At the PET-OMat-S (machine-learned potential) level, a neutral Ca interstitial in Ca5Si2Bi (space group Fmmm) (32-atom cell, from the pure elements) shows an E_form of 2.51 eV.